* NiAs-type BeTe, at 20 GPa: SCAN volume 15.7 A^3/atom
* CsNa$_{2}$Sb [R$\bar{3}$m]: HSEsol volume 37.3 A^3/atom
* RbKMgSnTe4 [P4222]: HSE06 volume 34.7 A^3/atom
* PdHgF$_{6}$ [R$\bar{3}$]: WC volume 13.0 A^3/atom